{"compound": "(110)-oriented orthorhombic Sc3O4 surface", "space_group": "#65", "method": "DFT-r2SCAN", "surface energy per unit area [J m⁻²]": 1.2}
{"compound": "(20-3)-oriented monoclinic Mg4Ni6Ge2AsO16 surface", "space_group": "#12", "method": "DFT-r2SCAN", "surface energy per unit area [J m⁻²]": 1.1}
{"compound": "Si2C", "space_group": "P43212", "system": "(301) surface", "method": "DFT-r2SCAN", "surface energy per unit area [J m⁻²]": 1.7}
{"compound": "(100)-oriented cubic Ba2PtTiO6 surface", "space_group": "#225", "method": "r2SCAN+U", "remark": "may be polar", "surface energy per unit area [J m⁻²]": 1.3}
{"compound": "(230)-oriented monoclinic Zn2TiGeN4 surface", "space_group": "#7", "method": "DFT-r2SCAN", "remark": "may be polar", "surface energy per unit area [J m⁻²]": 1.8}
{"compound": "Nb6AlSn", "space_group": "Pm-3", "system": "(321) surface", "method": "DFT-PBEsol", "surface energy per unit area [J m⁻²]": 2.3}
{"compound": "(211)-oriented tetragonal NaInPb2 surface", "space_group": "#123", "method": "DFT-r2SCAN", "surface energy per unit area [J m⁻²]": 0.4}
{"compound": "(10-11)-oriented rhombohedral Pb4Zr3TiO12 surface", "space_group": "#160", "method": "DFT-r2SCAN", "surface energy per unit area [J m⁻²]": 1.0}
{"compound": "(10-14)-oriented rhombohedral Ta3C2P surface", "space_group": "#160", "method": "DFT-r2SCAN", "surface energy per unit area [J m⁻²]": 1.9}
{"compound": "MgCuSb", "space_group": "I-4c2", "system": "(001) surface", "method": "DFT-r2SCAN", "remark": "may be polar", "surface energy per unit area [J m⁻²]": 0.6}
{"compound": "(112)-oriented monoclinic NaCaIn4N4 surface", "space_group": "#10", "method": "r2SCAN+rVV10", "surface energy per unit area [J m⁻²]": 0.9}
{"compound": "(100)-oriented pyrite-type CuTe2 surface", "method": "DFT (LDA)", "surface energy per unit area [J m⁻²]": 0.4}
{"compound": "orthorhombic (SF3)(BF4)", "space_group": "#23", "system": "(101) facet", "method": "r2SCAN+rVV10", "surface energy per unit area [J m⁻²]": 0.1}
{"compound": "(210)-oriented monoclinic MnFeSi2 surface", "space_group": "#4", "method": "DFT-r2SCAN", "surface energy per unit area [J m⁻²]": 1.9}
{"compound": "(111)-oriented L12 Cu3Zn surface", "method": "DFT-r2SCAN", "surface energy per unit area [J m⁻²]": 1.4}
{"compound": "(10-13)-oriented hexagonal Sc2SiBSe surface", "space_group": "#194", "method": "DFT-r2SCAN", "surface energy per unit area [J m⁻²]": 1.2}
{"compound": "(10-10)-oriented hexagonal Hf5Ge3N surface", "space_group": "#193", "method": "DFT-r2SCAN", "surface energy per unit area [J m⁻²]": 1.9}
{"compound": "(110)-oriented cubic CaLaIn6 surface", "space_group": "#225", "method": "DFT-r2SCAN", "surface energy per unit area [J m⁻²]": 0.8}
{"compound": "(131)-oriented monoclinic MgNiMnF6 surface", "space_group": "#14", "method": "r2SCAN+U", "surface energy per unit area [J m⁻²]": 0.7}
{"compound": "In2ClF2", "space_group": "I4/mmm", "system": "(103) surface", "method": "r2SCAN+rVV10", "remark": "perhaps lowered by a distortion", "surface energy per unit area [J m⁻²]": 0.1}
{"compound": "(0001)-oriented trigonal ZrNbS4 surface", "space_group": "#164", "method": "r2SCAN+rVV10", "surface energy per unit area [J m⁻²]": 0.2}
{"compound": "CuHgZnAlS4", "space_group": "I-4", "system": "(110) surface", "method": "r2SCAN+rVV10", "surface energy per unit area [J m⁻²]": 1.0}
{"compound": "(110)-oriented cubic Er3MgHg4 surface", "space_group": "#229", "method": "DFT (LDA)", "surface energy per unit area [J m⁻²]": 1.1}
{"compound": "(0001)-oriented trigonal GaSe surface", "space_group": "#164", "method": "r2SCAN+rVV10", "surface energy per unit area [J m⁻²]": 0.1}
{"compound": "(010)-oriented orthorhombic PbW2Re2O12 surface", "space_group": "#69", "method": "DFT-r2SCAN", "surface energy per unit area [J m⁻²]": 0.9}
{"compound": "Zr2Si3", "space_group": "Pmmn", "system": "(113) surface", "method": "DFT-r2SCAN", "surface energy per unit area [J m⁻²]": 1.6}
{"compound": "(100)-oriented cubic Ba2HfTiO6 surface", "space_group": "#225", "method": "DFT-r2SCAN", "surface energy per unit area [J m⁻²]": 1.2}
{"compound": "KZrS2", "space_group": "R-3m", "system": "(10-14) surface", "method": "DFT-r2SCAN", "surface energy per unit area [J m⁻²]": 0.3}
{"compound": "(100)-oriented pyrite-type MnSe2 surface", "method": "DFT-r2SCAN", "surface energy per unit area [J m⁻²]": 0.3}
{"compound": "(12-38)-oriented rhombohedral Ti2WRe5 surface", "space_group": "#166", "method": "DFT-r2SCAN", "surface energy per unit area [J m⁻²]": 3.5}
{"compound": "(11-23)-oriented rhombohedral NOF3 surface", "space_group": "#160", "method": "r2SCAN+rVV10", "surface energy per unit area [J m⁻²]": 0.1}
{"compound": "(-211)-oriented triclinic Lu7BiMo4O24 surface", "space_group": "#1", "method": "r2SCAN+U", "surface energy per unit area [J m⁻²]": 0.9}